{"compound": "tetragonal Ir4BaSi4", "space_group": "I4/m, no. 87", "method": "DFT (PBEsol)", "formation energy from the elements [eV/atom]": -0.77}
{"compound": "trigonal Zn3CdBe4Te8", "space_group": "P3m1, no. 156", "method": "r2SCAN meta-GGA", "formation energy from the elements [eV/atom]": -0.46}
{"compound": "monoclinic Cd4SeTe2S", "space_group": "Pm, no. 6", "method": "Stillinger-Weber (force field)", "atomic volume [Å³/atom]": 29.9}
{"compound": "tetragonal Fe3Mn", "space_group": "I4/mmm, no. 139", "system": "(100) face, thickness t = 5.1 Å", "method": "DFT (PBEsol)", "remark": "doubtful", "near-Fermi-level density of states (DOS, window half-width ≈ 0.2 eV) [states/eV per atom]": 1.249, "spin polarisation of the electronic states near the Fermi level [%]": -37.75, "maximum site-projected spin moment [μB]": 3.440}